DFT results

SrAuGe (P-6m2); r2SCAN; average Bader charge of Sr 1.45 e; average Bader charge of Au -1.04 e; average Bader charge of Ge -0.42 e
C₈H₁₈N₁₂ (P1̄); r2SCAN+rVV10; average Bader charge of C 0.61 e; average Bader charge of H 0.21 e; average Bader charge of N -0.72 e
Zr₃SnO₈ (I4̄2m); r2SCAN; average Bader charge of Zr 2.71 e; average Bader charge of Sn 2.55 e; average Bader charge of O -1.33 e
Sc₂RuPt₃Si₄ (P4̄m2); r2SCAN; average Bader charge of Sc 1.69 e; average Bader charge of Ru -0.91 e; average Bader charge of Pt -2.29 e; average Bader charge of Si 1.11 e
Cs₃Ca₂At₂Br₅ (I4/mmm); r2SCAN+rVV10; average Bader charge of Cs 0.84 e; average Bader charge of Ca 1.54 e; average Bader charge of At -0.77 e; average Bader charge of Br -0.81 e
Sc₃Ni₂Zn₃ (P6̄2m); r2SCAN; average Bader charge of Sc 1.51 e; average Bader charge of Ni -1.35 e; average Bader charge of Zn -0.60 e
C₂H₆O₂S (Cmcm); r2SCAN+rVV10; average Bader charge of C -0.23 e; average Bader charge of H 0.11 e; average Bader charge of O -1.40 e; average Bader charge of S 2.59 e
Sr₆Te₃SeS₂ (C2/m); r2SCAN+rVV10; average Bader charge of Sr 1.50 e; average Bader charge of Te -1.46 e; average Bader charge of Se -1.51 e; average Bader charge of S -1.55 e
Zr₈Co₂Pt (C2/m); r2SCAN; average Bader charge of Zr 0.88 e; average Bader charge of Co -2.20 e; average Bader charge of Pt -2.64 e
Ca₂AlSn₂ (C2/m); r2SCAN; average Bader charge of Ca 1.35 e; average Bader charge of Al 0.66 e; average Bader charge of Sn -1.68 e
Y₄SnSe₂S (Imma); r2SCAN+rVV10; average Bader charge of Y 1.71 e; average Bader charge of Sn -1.99 e; average Bader charge of Se -1.58 e; average Bader charge of S -1.69 e
Cr₃N₂ (I4/mmm); r2SCAN; average Bader charge of Cr 1.06 e; average Bader charge of N -1.59 e
Y₃Zr₂Sb₃ (P6₃/mcm); r2SCAN+rVV10; average Bader charge of Y 1.28 e; average Bader charge of Zr 0.92 e; average Bader charge of Sb -1.88 e
Sb5Se8 (F-43m); r2SCAN+rVV10; average Bader charge of Sb 1.04 e; average Bader charge of Se -0.65 e
CaCeAg₂Cl₈ (P2/m); r2SCAN+rVV10; average Bader charge of Ag 0.69 e; average Bader charge of Ca 1.60 e; average Bader charge of Ce 2.19 e; average Bader charge of Cl -0.65 e
Pt₂InSb (P6̄m2); r2SCAN; average Bader charge of Pt -0.81 e; average Bader charge of In 0.92 e; average Bader charge of Sb 0.70 e
Sc₄Rh₃Ag (P4/mmm); r2SCAN; average Bader charge of Sc 1.56 e; average Bader charge of Rh -1.68 e; average Bader charge of Ag -1.20 e
BiScS₃ (P2₁/m); r2SCAN+rVV10; average Bader charge of Bi 1.35 e; average Bader charge of Sc 1.88 e; average Bader charge of S -1.08 e
LaZnBi₂ (P4/nmm); r2SCAN+rVV10; average Bader charge of La 1.44 e; average Bader charge of Zn -0.08 e; average Bader charge of Bi -0.68 e
SrZrF₆ (Fm3̄m); r2SCAN; average Bader charge of Sr 1.77 e; average Bader charge of Zr 2.90 e; average Bader charge of F -0.78 e
NaVOF4·H2O (Pna21); r2SCAN; average Bader charge of Na 0.91 e; average Bader charge of V 2.46 e; average Bader charge of O -0.96 e; average Bader charge of H 0.63 e; average Bader charge of F -0.68 e
Ga₄SnO₈ (C2/m); r2SCAN; average Bader charge of Ga 1.99 e; average Bader charge of Sn 2.60 e; average Bader charge of O -1.32 e
C6H3ClN3S2Se2 (P212121); r2SCAN+rVV10; average Bader charge of C 0.39 e; average Bader charge of H 0.06 e; average Bader charge of N -1.34 e; average Bader charge of Se 0.34 e; average Bader charge of S 0.51 e; average Bader charge of Cl -0.22 e
Sc₈Fe₂Al (C2/m); r2SCAN; average Bader charge of Sc 1.13 e; average Bader charge of Fe -3.20 e; average Bader charge of Al -2.62 e